Calculated properties

We ran r2SCAN on Heusler FeCo₂In (Fm3̄m) and found that its magnetic moment is 1.38 μB/atom.

When Ta₂CrMn₂Fe (C2/m) is calculated with PBEsol, the magnetic moment is 0.39 μB/atom.

When MnSn (P6/mmm) is calculated with PBEsol, the magnetic moment is 1.06 μB/atom.

When CePdSb (P6₃/mmc) is calculated with PBEsol+SOC, the magnetic moment is 0.32 μB/atom. In experiments on CePdSb (phase not stated), the saturation moment per atom is 0.4 μB.

When TiAs (P6̄m2) ((0001) biaxial strain, ε∥ = -3%, ε⊥ = 0) is calculated with AM05, the magnetic moment is 0.28 μB/atom.

When YMoO₃ (Pnma) is calculated with LDA (remark: not the ground state), the magnetic moment is 0.20 μB/atom.

When CdMnP (P4/nmm) is calculated with r2SCAN, the magnetic moment is 1.27 μB/atom.

When NiCo₄Pd (P2/m) is calculated with PBEsol, the magnetic moment is 1.27 μB/atom.

We ran rVV10+SOC on TaFePtPd (I4̄m2) and found that its magnetic moment is 0.47 μB/atom.

We ran r2SCAN on VSn3O8 (Immm) and found that its magnetic moment is 0.08 μB/atom.

When Co₂Si (Fm3̄m) is calculated with HSE06, the magnetic moment is 0.42 μB/atom.

When CdCo3O4 (R3m) is calculated with HISS (remark: not the ground state), the magnetic moment is 1.12 μB/atom.